According to HSE06-D3(BJ)//r2SCAN+rVV10, the reaction P2(g) → P2* (adsorption of a growth species) on clean (110) AlAs (slab area 1.36 nm² per cell) (remark: not checked against measurements) has an energy of adsorption (negative = bound) of -1.38 eV.
At the HSE06-D3(BJ)//r2SCAN+rVV10 level, the reaction GaCl(g) → GaCl* (adsorption of a growth species) on clean GaAs (110) facet (periodic surface cell, 1.35 nm²) (remark: not checked against measurements) shows an adsorption energy E_ad (more negative means stronger binding) of -1.19 eV.
According to RPBE//r2SCAN+rVV10, the reaction AlCH3(g) → AlCH3* (adsorption of a growth species) on clean InN(10-10) (1.61 nm² cell) (remark: not checked against measurements) has an adsorption energy E_ad (more negative means stronger binding) of -3.54 eV.
According to BEEF-vdW on rescaled rev-vdW-DF2 geometries, S_ad on NiAl(100) (Al termination) (1.5 S/nm², most stable site) (remark: the same calculation in rev-vdW-DF2 missed its lab check on pure metals; the clean slab may be magnetic) has a S adsorption energy E_ads referenced to gas-phase H₂S minus H₂ (negative values are exothermic) of -2.18 eV.
At the r2SCAN+rVV10 level, the reaction InCH3(g) → InCH3* (adsorption of a growth species) on bare InAs(111)B surface in its (2×2) phase (periodic surface cell, 1.92 nm²) (remark: not checked against measurements; includes a rearrangement of the surface) shows an adsorption energy E_ad (more negative means stronger binding) of -1.70 eV.
At the RPBE on rescaled rev-vdW-DF2 geometries level, atomic nitrogen on the stepped (101̄5) surface of ruthenium (1.0 N/nm², most stable site) (remark: the same calculation in rev-vdW-DF2 missed its lab check on pure metals) shows an adsorption energy for NH₃(g) + * → N* + 3/2 H₂(g) (negative if exothermic) of -0.13 eV.
At the BEEF-vdW on rescaled rev-vdW-DF2 geometries level, atomic B on the Mo/Si-terminated tetragonal MoSi2(110) surface (1.9 B/nm², most stable site) (remark: the same calculation in rev-vdW-DF2 missed its lab check on pure metals) shows an adsorption energy for BH₃(g) + * → B* + 3/2 H₂(g) (negative if exothermic) of -0.21 eV.
At the RPBE-D3(0) on r2SCAN+rVV10 geometries level, one Ne atom on suspended 1H-MoS₂ monolayer with a closest-spaced top–bottom pair of S vacancies (remark: r2SCAN+rVV10 missed its lab check on the few such cases measured) shows an energy of physisorption (negative if energetically favourable) of -0.052 eV.
According to BEEF-vdW on rescaled rev-vdW-DF2 geometries, atomic P on the Ir(100) surface (1.7 P atoms/nm², most stable site) (remark: the same calculation in rev-vdW-DF2 missed its lab check on pure metals; the real surface reconstructs, unlike this one; not fully relaxed) has an adsorption energy for PH₃(g) + * → P* + 3/2 H₂(g) (negative if exothermic) of -2.88 eV.
According to HSE06-D3(BJ) on r2SCAN+rVV10 geometries, one Ar atom on free-standing graphene with a 16-atom hole (four rings, fused as in pyrene) whose 10 rim atoms are replaced by O (remark: r2SCAN+rVV10 missed its lab check on the few such cases measured) has an energy of physisorption (negative if energetically favourable) of -0.080 eV.
At the RPBE//r2SCAN+rVV10 level, the reaction InCH3(g) → InCH3* (adsorption of a growth species) on clean GaP(110) (1.25 nm² cell) (remark: not checked against measurements) shows an energy of adsorption (negative = bound) of -1.21 eV.
At the ωB97M-V//r2SCAN+rVV10 level, the reaction As4(g) → As4* (adsorption of a growth species) on (111)A-oriented InP with a clean 2×2 surface (periodic surface cell, 1.80 nm²) (remark: not checked against measurements) shows an adsorption energy E_ad (more negative means stronger binding) of -0.74 eV.
At the BEEF-vdW on rescaled rev-vdW-DF2 geometries level, atomic oxygen on the stepped (211) surface of rhodium (1.4 O/nm², most stable site) (remark: the same calculation in rev-vdW-DF2 missed its lab check on pure metals) shows an O adsorption energy E_ads referenced to gas-phase H₂O minus H₂ (negative values are exothermic) of 0.16 eV.
According to RPBE on rescaled rev-vdW-DF2 geometries, adsorbed P on the (100) surface of ferromagnetic Ni (1.8 P/nm², most stable site) (remark: the same calculation in rev-vdW-DF2 missed its lab check on pure metals) has an adsorption energy for PH₃(g) + * → P* + 3/2 H₂(g) (negative if exothermic) of -1.97 eV.
At the HSE06-D3(BJ) on r2SCAN+rVV10 geometries level, one CH₄ molecule on suspended single-layer hexagonal BN containing an 16-atom vacancy of four rings fused as in pyrene, with 10 edge atoms each passivated by a single H (side-asymmetric relaxed defect, upper side defined by convention) (remark: r2SCAN+rVV10 missed its lab check on the few such cases measured) shows an adsorption energy (in its physisorption well on the way in from above, negative if bound) of -0.176 eV.
According to rev-vdW-DF2 on r2SCAN+rVV10 geometries, a single He atom on free-standing single-layer 1H-MoTe₂ with a monovacancy in the upper Te plane (remark: r2SCAN+rVV10 missed its lab check on the few such cases measured) has an energy of the upper-side physisorbed state relative to the separated gas and sheet, negative if bound of -0.028 eV.
According to RPBE on rescaled rev-vdW-DF2 geometries, atomic N on the Al/Rh-terminated RhAl(110) surface (1.3 N atoms/nm², most stable site) (remark: the same calculation in rev-vdW-DF2 missed its lab check on pure metals) has an adsorption energy for NH₃(g) + * → N* + 3/2 H₂(g) (negative if exothermic) of 1.46 eV.
At the RPBE on rescaled rev-vdW-DF2 geometries level, B/Ti₅Si₃(0001) (Si–Ti-terminated surface) (2.1 B/nm², most stable site) (remark: the same calculation in rev-vdW-DF2 missed its lab check on pure metals) shows an adsorption energy for BH₃(g) + * → B* + 3/2 H₂(g) (negative if exothermic) of -0.18 eV.
At the rev-vdW-DF2 level, S_ad on Al₃Ti(110) (Al termination) (1.4 S/nm², most stable site) (remark: this method missed its lab check on pure metals) shows a S adsorption energy E_ads referenced to gas-phase H₂S minus H₂ (negative values are exothermic) of -2.11 eV.
According to rev-vdW-DF2, N/NiSi(010) (Ni–Si-terminated surface) (b<a<c axes, N at 1.7 atoms per nm², energetically preferred site) (remark: this method missed its lab check on pure metals) has an adsorption energy for NH₃(g) + * → N* + 3/2 H₂(g) (negative if exothermic) of -0.22 eV.
At the r2SCAN+rVV10 level, the reaction P2(g) → P2* (adsorption of a growth species) on clean AlSb (110) facet (periodic surface cell, 1.61 nm²) (remark: not checked against measurements; includes a rearrangement of the surface) shows an adsorption energy E_ad (more negative means stronger binding) of -1.36 eV.